Computed values

DFT-r2SCAN predicts that decohesion at a (0001) layer of beryllium atoms substituting for ruthenium in hexagonal Ru [P6$_{3}$/mmc] (3.95 Be per nm² or 1 per 4 primitive cells of the plane, neutral cell, cut between atomic planes 2.13 Å apart, with Be in the crystal before cleaving) has a Bader charge of Be of 1.46 e, a shortest Be-Ru distance of 2.608 Å and an expansion normal to the sheet of -0.11 Å.

DFT-r2SCAN gives V$_{\mathrm{O}}$ in alpha-BeO (charge +2, atom: Be with 3 O at 1.54 to 1.55 Å, 2.1 Å from the defect) a Bader charge of Be (ground state) of 1.70 e and a change in the Bader charge of Be (from the perfect crystal) of -0.02 e.